Crystal; Space group; Method; Formation energy per atom [eV/atom]
Ti2NSb; R3m; DFT (LDA); -1.31